Calculated properties

When a (001)-oriented surface of ScIn₂Sn (P4/mmm) is calculated with r2SCAN, the E_surf is 0.6 J/m^2.